| Formula | Space group | Theory | Calculated band gap [eV] |
|---|---|---|---|
| MgLaSn | P4/nmm | r²SCAN | 0.00 |